Simulation summary

[DFT (PBEsol)] SnMg₃S₄ (space group P4/mmm), +1.8% shear, axes [100] and [001]: density of states within about 0.2 eV of the Fermi level = 0.023 states/eV per atom, energy relative to the unstrained cell = 0.671 meV/atom, shear stress = 0.619 GPa
[DFT (PBEsol)] Ni₂ReTi₃ (space group P4/mmm), [100] axis strained uniaxially by -3%: density of states within about 0.2 eV of the Fermi level = 1.009 states/eV per atom, uniaxial stress, positive in tension = -6.586 GPa
[DFT (LDA)] AlGaTi₂ (space group Fm3̄m), in the unit cell of Sc₂GaAl: density of states within about 0.2 eV of the Fermi level = 1.584 states/eV per atom, mean Fermi velocity = 2.275 10⁵ m/s, largest spin moment on one atom = 0.000 μB
[DFT (PBEsol)] Sc₂TeS (space group R3m), +2% biaxial strain parallel to (112̄0), zero out-of-plane strain (remark: doubtful: the average over energy may be far from the value at the Fermi level itself, and can even change the other way): density of states within about 0.2 eV of the Fermi level = 0.232 states/eV per atom
[DFT (r2SCAN)] Cd₃SnSSe₃ (space group R3m): density of states within about 0.2 eV of the Fermi level = 0.099 states/eV per atom
[vdW-DF-cx] InPt₅ (space group P6̄2m), biaxially strained by -0.8% in the (0001) plane: density of states within about 0.2 eV of the Fermi level = 1.094 states/eV per atom, energy relative to the unstrained cell = 2.006 meV/atom, mean in-plane stress, positive in tension = -2.535 GPa
[DFT (r2SCAN)] MoB (space group I41/amd), +0.75% shear strain between [110] and [001]: density of states within about 0.2 eV of the Fermi level = 0.320 states/eV per atom, energy relative to the unstrained cell = 0.409 meV/atom, shear stress = 1.697 GPa
[DFT (r2SCAN)] GaZn₃Sr (space group I4mm): density of states within about 0.2 eV of the Fermi level = 0.407 states/eV per atom, Drude plasma energy (mean over directions) = 5.859 eV, Drude plasma energy (in the basal plane) = 5.710 eV, Drude plasma energy (along c) = 6.147 eV, resistivity times mean free path, ρλ (mean over directions) = 12.11 10⁻¹⁶ Ω m², resistivity times mean free path, ρλ (in the basal plane) = 11.70 10⁻¹⁶ Ω m²
[DFT (r2SCAN)] Sr2N2Cl (space group C2/c): density of states within about 0.2 eV of the Fermi level = 0.408 states/eV per atom, shear modulus (Hill average) = 27.14 GPa, Young's modulus (Hill average) = 68.70 GPa, Poisson's ratio (Hill average) = 0.266, longitudinal speed of sound in a polycrystal = 4.621 km/s, transverse speed of sound in a polycrystal = 2.610 km/s
[DFT (PBEsol)] AlInHf₂ (space group I4̄m2): density of states within about 0.2 eV of the Fermi level = 0.432 states/eV per atom, mean Fermi velocity = 3.579 10⁵ m/s, shear modulus (Hill average) = 48.38 GPa, Young's modulus (Hill average) = 126.9 GPa, elastic constant C11 = 155.9 GPa, elastic constant C12 = 138.1 GPa
[DFT (PBEsol)] NiRh₂MgC (space group P4/mmm): density of states within about 0.2 eV of the Fermi level = 0.278 states/eV per atom, shear modulus (Hill average) = 102.0 GPa, Young's modulus (Hill average) = 264.2 GPa, elastic constant C11 = 422.1 GPa, elastic constant C12 = 133.4 GPa, elastic constant C13 = 121.6 GPa
[DFT (r2SCAN)] NiPdP (space group P6̄2m), in the unit cell of FeNiP: density of states within about 0.2 eV of the Fermi level = 0.473 states/eV per atom
[optB88-vdW] Ba₂As (space group I4/mmm), biaxially strained by +1.5% in the (100) plane: density of states within about 0.2 eV of the Fermi level = 0.611 states/eV per atom
[AM05] ZnSr (space group Cmcm), in the unit cell of SrAl: density of states within about 0.2 eV of the Fermi level = 0.930 states/eV per atom, mean Fermi velocity = 3.675 10⁵ m/s
[hybrid DFT (HSE06)] AgB (space group R3̄m): density of states within about 0.2 eV of the Fermi level = 0.203 states/eV per atom
[DFT (LDA)] ZnRu₂V (space group P4/mmm): density of states within about 0.2 eV of the Fermi level = 0.665 states/eV per atom, mean Fermi velocity = 3.596 10⁵ m/s
[WC] D019 InNi₃, -2.4% [11̄00] uniaxial strain, lateral dimensions fixed: density of states within about 0.2 eV of the Fermi level = 1.116 states/eV per atom, spin polarisation near the Fermi level = -38.72 %, largest spin moment on one atom = 0.191 μB
[TASK] NbTaV (space group P3m1): density of states within about 0.2 eV of the Fermi level = 1.347 states/eV per atom, mean Fermi velocity = 3.310 10⁵ m/s
[DFT (r2SCAN)] Ti2RhC (space group P63/mmc), on the lattice of V2RhC: density of states within about 0.2 eV of the Fermi level = 0.410 states/eV per atom
[DFT (LDA)] ZnNiTe (space group P4/nmm): density of states within about 0.2 eV of the Fermi level = 0.250 states/eV per atom
[DFT (LDA)] Sn3GeSi2 (space group Imm2): density of states within about 0.2 eV of the Fermi level = 0.028 states/eV per atom, shear modulus (Hill average) = 40.47 GPa, Young's modulus (Hill average) = 99.74 GPa, Poisson's ratio (Hill average) = 0.232, Vickers hardness (empirical estimate) = 6.112 GPa, longitudinal speed of sound in a polycrystal = 4.763 km/s
[DFT (r2SCAN)] IrSrGe₂ (space group R3̄m), biaxially strained by +0.75% in the (0001) plane: density of states within about 0.2 eV of the Fermi level = 0.586 states/eV per atom, mean Fermi velocity = 4.227 10⁵ m/s, energy relative to the unstrained cell = 1.526 meV/atom, mean in-plane stress, positive in tension = 1.715 GPa
[AM05] CaGe (space group Cmcm): density of states within about 0.2 eV of the Fermi level = 0.456 states/eV per atom, mean Fermi velocity = 4.070 10⁵ m/s
[DFT (r2SCAN)] ZnAgTi (space group P6̄m2), in the unit cell of HfAgZn: density of states within about 0.2 eV of the Fermi level = 0.893 states/eV per atom, mean Fermi velocity = 3.067 10⁵ m/s
[DFT (PBEsol)] NiMo₂Ti₃ (space group P4/mmm): density of states within about 0.2 eV of the Fermi level = 1.020 states/eV per atom, shear modulus (Hill average) = 37.43 GPa, Young's modulus (Hill average) = 105.0 GPa, elastic constant C11 = 247.4 GPa, elastic constant C12 = 162.8 GPa, elastic constant C13 = 128.7 GPa
[DFT (r2SCAN)] InTiHfN (space group P3̄m1): density of states within about 0.2 eV of the Fermi level = 0.412 states/eV per atom
[AM05] Zn₂AuLaGe (space group I4mm): density of states within about 0.2 eV of the Fermi level = 0.407 states/eV per atom
[r2SCAN+D3(BJ)] Hf₃SSe₄Te (space group P3m1), [112̄0] axis strained uniaxially by +0.5%: density of states within about 0.2 eV of the Fermi level = 0.146 states/eV per atom, energy relative to the unstrained cell = 0.228 meV/atom, uniaxial stress, positive in tension = 0.568 GPa
[DFT (r2SCAN)] Co₂TaTiSi₂ (space group Amm2): density of states within about 0.2 eV of the Fermi level = 0.649 states/eV per atom
[OFR2] CrB-type niobium monoboride, biaxially strained by +4.5% in the (010) plane: density of states within about 0.2 eV of the Fermi level = 0.235 states/eV per atom, mean Fermi velocity = 5.105 10⁵ m/s, energy relative to the unstrained cell = 80.69 meV/atom, mean in-plane stress, positive in tension = 23.66 GPa
[MS1] TlV₂ (space group I4/mmm), in the unit cell of Nb₂Tl: density of states within about 0.2 eV of the Fermi level = 0.885 states/eV per atom, mean Fermi velocity = 3.059 10⁵ m/s
[SCAN+rVV10] GaInMn₂ (space group P4/mmm): density of states within about 0.2 eV of the Fermi level = 0.687 states/eV per atom, mean Fermi velocity = 3.882 10⁵ m/s, spin polarisation near the Fermi level = -52.68 %, largest spin moment on one atom = 3.511 μB